Simulation summary

formula, system, method, remark, NQCC C_Q for Ga-71 [MHz]
amorphous InGaZnO4 of low density (5.53 g/cm³), "Ga atom (bonded to 4 O; 3.83 Å from the defect) at interstitial H (charge -1; as H on metal; nearest metals In at 1.9 Å, In at 2.0 Å, Zn at 2.2 Å, Ga at 3.2 Å and Zn at 3.3 Å)", LAK on r²SCAN geometries, such values missed their lab check; a learned potential made the glass; usually not the lowest form at this charge, -12.3